DFT results

Crystal & Method & Result \\
\hline
Sb for Ge in plane 4 (site 3, with 1 Ge and 3 Si as neighbours) at a contact of amorphous Ti0.50(Si,Ge)0.50 on Si0.5Ge0.5, sample 4 & a tunnelling model on r2SCAN (VASP, relaxed) & log10 of the specific contact resistivity in Ω·cm² -9.41 \\
Ge hopping along Si⁰-C(for Si³⁺)-CH2(for O) at a Si(110)/SiO2 interface, model A (entry 62: Si-Si 2.34 Å, Si-O-Si 150°) at +1.4% strain & PET-MAD (a learned potential) & site energy difference (final site minus initial site) -0.0707 eV; migration barrier height ΔEm 0.731 eV \\